Simulation summary

[HSE06] interstitial O near the Ge(001)/HfO2 interface, 1.1 Å into the Ge from interface 1, the upper (001) face of Ge against HfO2, bonded to 2 Ge at charge +2, bonded to 1 Ge + 1 Hf at charge -2 (remark: one site in one model; includes a wider rearrangement of the stack; not converged with the cell's size; this method missed its lab check): transition level above valence band of Ge (+2/0) = 0.39 eV, transition level below conduction band of Ge (+2/0) = 0.28 eV, transition level above valence band of amorphous HfO2 (+2/0) = 2.26 eV, transition level below conduction band of amorphous HfO2 (+2/0) = 3.29 eV
[r²SCAN] interstitial H near the Ge(111)/GeO2 interface, 2.2 Å inside a-GeO2 from interface 1, O coordination number 1 (q = +1) and 1 (q = -1) (remark: one site in one model; a metastable level in HSE06; includes a wider rearrangement of the stack; the H stays a proton, with its electrons on the stack's own atoms; the same calculation in HSE06 missed its lab check): transition level above valence band of Ge (0/-1) = 0.20 eV
[r²SCAN] V_Ge near the pseudomorphic Ge/Si(001) interface, d = 5.1 Å into Ge from interface 1, 4 bonded Ge neighbours (remark: one site in one model; one charge is only metastable; the same calculation in HSE06 missed its lab check): transition level above valence band of Ge (0/-1) = -0.12 eV
[HISS] interstitial H near the Ge(001)/SiO2 interface, depth 7.2 Å in Ge (interface 2), bonded to 2 Ge in charge state +1 and to 1 Ge in charge state -1 (remark: one site in one model; a metastable level in HSE06; the same calculation in HSE06 missed its lab check): transition level above valence band of Ge (+1/0) = 0.65 eV, transition level above valence band of Ge (0/-1) = 0.54 eV